r2SCAN+U run on garnet-type Na3Li3Fe2F12 finished: conduction-band density-of-states effective mass = 46 m0, electron effective density of states (Nc) at room temperature = 7.9e+21 cm⁻³, energy difference from the first conduction band to the next with the same spin = 0.00 eV, effective hole mass = 35 m0, valence-band density-of-states effective mass = 27 m0, valence band effective density of states N_v at room temperature = 3.5e+21 cm⁻³